Simulation summary

Crystal	Case	Functional	Remark	Smallest distance between an aluminum atom and any nickel atom [angstrom]	min. Al-Al interatomic distance, d_min [angstrom]	Change in grain boundary normal expansion with respect to the clean boundary [angstrom]
Al occupying Ni sites at a symmetric tilt boundary in CsCl-type NiAl (Σ = 5, boundary plane (310), tilt axis [001])	with 3.86 solute atoms per square nanometre	DFT (r2SCAN)	the solute changed the boundary's structure	2.30	2.72	0.21